Computed values

anatase cell of 12 TiO<sub>2</sub> units with 4 of its Ti sites occupied by Ta and 1 left vacant, most favorable arrangement found, P1 symmetry, no external stress; DD-PBE0 on r2SCAN+rVV10 geometries (remark: not checked against measurements); theoretical energy gap 3.92 eV
Mg-doped wurtzite ZnO with Mg on 16.7% of cation sites, (0001) epitaxial film, -3% biaxial strain, alloy modeled by one Zn<sub>40</sub>Mg<sub>8</sub>O<sub>48</sub> SQS; HSE06 on r2SCAN+rVV10 geometries (remark: this method missed its lab check); theoretical energy gap (counting any defect levels) 2.92 eV
Gd,F-codoped monoclinic Hf<sub>0.5</sub>Zr<sub>0.5</sub>O<sub>2</sub> (P21/c) with Gd on 6.25% of cation sites and F on 3.12% of anion sites, fully relaxed, single Hf<sub>15</sub>Zr<sub>15</sub>Gd<sub>2</sub>O<sub>62</sub>F<sub>2</sub> SQS; HSE06 on r2SCAN+rVV10 geometries (remark: not checked against measurements; 4f levels left out); theoretical energy gap (counting any defect levels) 5.47 eV
V,N-codoped polar orthorhombic HfO<sub>2</sub> (Pca2₁) with V on 3.12% of cation sites and N on 1.56% of anion sites, no applied stress, one quasirandom Hf<sub>31</sub>VO<sub>63</sub>N supercell, single-domain homogeneous reversal, Pbcm-mediated, O crossing from one side of the cation planes to the other; HSE06 on r2SCAN+rVV10 geometries; theoretical energy gap (at the transition state) 3.81 eV
cubic (B1) AlN with 6.25% Zn on the cation sublattice and 2.08% compensating vacancies on the N sublattice, fully relaxed, single Al<sub>45</sub>Zn<sub>3</sub>N<sub>47</sub> SQS; HSE06 on r2SCAN+rVV10 geometries (remark: this method missed its lab check); theoretical energy gap (counting any defect levels) 1.81 eV
CaGeO<sub>3</sub> ilmenite, R-3 phase, no external stress; HSE06 on r2SCAN+rVV10 geometries (remark: not checked against measurements; the ilmenite-type cell's phonons weren't tested); theoretical energy gap 5.88 eV
TiO<sub>2</sub> (rutile phase, 8-f.u. supercell, 1 Ti replaced with Hf), (110) film clamped to the lattice of IrO2, space group Imm2; HSE06 on r2SCAN+rVV10 geometries (remark: not checked against measurements; functionals give different space groups; for one orientation of the dopants); theoretical energy gap 3.67 eV
wurtzite AlN with Ca on 8.33% of the cation sites and V on 4.17% of the cation sites, stress-free, one quasi-random Al42Ca4V2N48 cell; DFT-HSE06 (remark: this method missed its lab check); theoretical energy gap (counting any defect levels) 2.56 eV
WSe<sub>2</sub> multilayer with 4 layers in AbA BaB AbA BaB registry, stacking listed bottom to top, anions in uppercase; rev-vdW-DF2 (remark: not checked against measurements); theoretical energy gap 1.07 eV
antipolar orthorhombic (Pbca) HfO2 with Sr on 3.12% of the cation sites and compensating vacancies on 1.56% of the O sites, clamped to the polar phase's (001) plane at -3% biaxial strain, in its own lowest orientation, one quasi-random Hf31SrO63 cell; r2SCAN+rVV10 (remark: not checked against measurements); theoretical energy gap (counting any defect levels) 4.74 eV
titanium-doped Hf<sub>0.5</sub>Zr<sub>0.5</sub>O<sub>2</sub>, monoclinic P21/c polymorph, 3.12% cation-site doping, fully relaxed, single Zr<sub>16</sub>Hf<sub>15</sub>TiO<sub>64</sub> SQS; HSE06 on r2SCAN+rVV10 geometries (remark: not checked against measurements); theoretical energy gap (counting any defect levels) 4.67 eV
tetragonal P42/nmc Hf<sub>0.5</sub>Zr<sub>0.5</sub>O<sub>2</sub> with Ba substituting 6.25% of the cation sites and charge-compensating vacancies on 3.12% of the O sites, in-plane lattice fixed to the polar phase's (001) plane at -2% biaxial strain, most stable orientation of this phase, one Hf<sub>15</sub>Zr<sub>15</sub>Ba<sub>2</sub>O<sub>62</sub> special quasirandom structure; DFT-PBEsol (remark: not checked against measurements; the tetragonal cell is distorted, and is tetragonal only on average); theoretical energy gap (counting any defect levels) 3.85 eV